Simulation summary

bare Cu(111), reaction RuO4 → RuO3* + O* at a full inhibitor layer of benzenethiol (bound by PhSH → C6H5S* + ½ H2; 5.4 per nm²), 1.48 nm² cell, gas at 10 Pa
functional: transition-state theory on optB88-vdW//r2SCAN+rVV10
remark: not checked against measurements; from a constrained structure, not a true saddle; the adsorbed precursor is ionized, so this holds only at about one per cell; the top may be a constrained point on the way into the layer; with estimated vibrations
log10 of the rate constant of the reaction from the adsorbed state in s⁻¹ (250 °C): -26.4

Cu2O(100) with 5.6 bridging OH per nm² (a model of copper's native oxide), reaction O-H* + HfCpCl3 → O-HfCl3* + CpH (HfCpCl3 = trichloro(cyclopentadienyl)hafnium), 1.43 nm² cell, gas at 10 Pa
functional: transition-state theory on optB88-vdW//r2SCAN+rVV10
remark: r2SCAN+rVV10 missed its lab check on sticking probabilities; includes a rearrangement of the surface; with estimated vibrations
log10 of the rate constant of the reaction from the adsorbed state in s⁻¹ (250 °C): 5.2

amorphous HfO2 with 6.7 OH per nm², reaction O-[C3H9Si]* + MoCl5 → O-MoCl4* + [C3H9Si]Cl at a full inhibitor layer of (dimethylamino)trimethylsilane (bound by SiMe3(NMe2) + H* → SiC3H9* + C2H7N; 2.5 per nm²), less one molecule per cell,, 1.19 nm² cell, gas at 10 Pa
functional: transition-state theory on rev-vdW-DF2//r2SCAN+rVV10
remark: not checked against measurements; one patch of a glass that a learned potential made; other bonds change too; with estimated vibrations
log10 of the rate constant of the reaction from the adsorbed state in s⁻¹ (400 °C): -3.4

amorphous SiO2 surface with an OH density of 4.1 nm⁻², reaction O-[C5H13O2Si]* + HfCl4 → O-HfCl3* + [C5H13O2Si]Cl at a full inhibitor layer of trimethoxy(propyl)silane (bound by Si(nPr)(OMe)3 + H* → SiC5H13O2* + CH4O; 2.8 per nm²), surface cell area 1.45 nm², p = 10 Pa
functional: transition-state theory on rev-vdW-DF2//r2SCAN+rVV10
remark: not checked against measurements; one patch of a glass that a learned potential made; the slab has a lower form; with estimated vibrations
log10 of the rate constant of the reaction from the adsorbed state in s⁻¹ (250 °C): -14.2

bare tungsten(110), reaction Si2Cl6 → Si2Cl5* + Cl*, surface cell area 1.13 nm², p = 10 Pa
functional: transition-state theory on rev-vdW-DF2//r2SCAN+rVV10
remark: this method missed its lab check on sticking probabilities; a lower, reacted state exists; with estimated vibrations
log10 of the rate constant of the reaction from the adsorbed state in s⁻¹ (250 °C): 11.1

amorphous TiO2 with 4.1 OH per nm², reaction O-H* + MoO2Cl2 → O-MoO2Cl* + HCl at a full inhibitor layer of butylphosphonic acid (bound by BuPO3H2 + OH* → PC4H10O3* + H2O; 3.4 per nm²), 1.46 nm² cell, gas at 10 Pa
functional: transition-state theory on rev-vdW-DF2//r2SCAN+rVV10
remark: not checked against measurements; a higher saddle may lie on the way; an unconfirmed saddle; one patch of a glass that a learned potential made; with estimated vibrations
log10 of the rate constant of the reaction from the adsorbed state in s⁻¹ (400 °C): -8.8

amorphous MoO3, OH coverage 4.1 nm⁻² (native MoOx model), reaction MoO2Br2 → MoO2Br* + Br*, surface cell area 1.46 nm², p = 10 Pa
functional: transition-state theory on optB88-vdW//r2SCAN+rVV10
remark: r2SCAN+rVV10 missed its lab check on sticking probabilities; from a constrained structure, not a true saddle; one patch of a glass that a learned potential made; with estimated vibrations
log10 of the rate constant of the reaction from the adsorbed state in s⁻¹ (250 °C): 6.9

amorphous Al2O3 surface with an OH density of 7.2 nm⁻², reaction Mo(C6H6)2 → Mo(C6H6)* + C6H6 at a full inhibitor layer of aniline (bound by aniline + OH* → C6H6N* + H2O; 4.5 per nm²), less one molecule per cell,, surface cell area 1.11 nm², p = 10 Pa
functional: transition-state theory on optB88-vdW//r2SCAN+rVV10
remark: not checked against measurements; from a constrained structure, not a true saddle; one patch of a glass that a learned potential made; the constraint may raise the top; the slab has a lower form; with estimated vibrations
log10 of the rate constant of the reaction from the adsorbed state in s⁻¹ (250 °C): -34.1

amorphous Si3N4 with 4.3 NH2 and 4.3 NH per nm², reaction [C4H7O2]* + MoCl5 → Cl* + [C4H7O2]MoCl4 at a full inhibitor layer of butanoic acid (bound by nPrCOOH + NH2* → C4H7O2* + NH3; 4.3 per nm²), 1.16 nm² cell, gas at 10 Pa
functional: transition-state theory on rev-vdW-DF2//r2SCAN+rVV10
remark: not checked against measurements; a structure isn't fully relaxed; from a constrained structure, not a true saddle; its edge-sharing tetrahedra may be unusually reactive; its electronic state is in doubt; one patch of a glass that a learned potential made; other bonds change too; the slab has a lower form; with estimated vibrations
log10 of the rate constant of the reaction from the adsorbed state in s⁻¹ (400 °C): -20.9

hydroxylated monoclinic ZrO2 (-111) surface with a bridging OH density of 4.5 nm⁻², reaction O-H* + Ru(tmm)(CO)3 → O-Ru(CO)3(tmm·H)* (Ru(tmm)(CO)3 = tricarbonyl(trimethylenemethane)ruthenium) at a full inhibitor layer of bis(dimethylamino)dimethylsilane (bound by SiMe2(NMe2)2 + H* → SiC4H12N* + C2H7N; 2.3 per nm²), less one molecule per cell,, surface cell area 1.33 nm², p = 10 Pa
functional: transition-state theory on optB88-vdW//r2SCAN+rVV10
remark: not checked against measurements; with estimated vibrations
log10 of the rate constant of the reaction from the adsorbed state in s⁻¹ (250 °C): 0.6

bare molybdenum(110), reaction [C5H7O2]* + Mo(NMe2)4 → NMe2* + [C5H7O2]Mo(NMe2)3* (Mo(NMe2)4 = tetrakis(dimethylamido)molybdenum) at a full inhibitor layer of acetylacetone (enol) (bound by Hacac → C5H7O2* + ½ H2; 3.3 per nm²), surface cell area 1.54 nm², p = 10 Pa
functional: transition-state theory on rev-vdW-DF2//r2SCAN+rVV10
remark: not checked against measurements; from a constrained structure, not a true saddle; with estimated vibrations
log10 of the rate constant of the reaction from the adsorbed state in s⁻¹ (250 °C): -34.8

bare ruthenium(0001), reaction [CH3S]* + Hf(NMe2)4 → NMe2* + [CH3S]Hf(NMe2)3 (Hf(NMe2)4 = tetrakis(dimethylamido)hafnium) at a full inhibitor layer of methanethiol (bound by MeSH → CH3S* + ½ H2; 6.3 per nm²), surface cell area 1.57 nm², p = 10 Pa
functional: transition-state theory on optB88-vdW//r2SCAN+rVV10
remark: not checked against measurements; with estimated vibrations
log10 of the rate constant of the reaction from the adsorbed state in s⁻¹ (250 °C): -15.7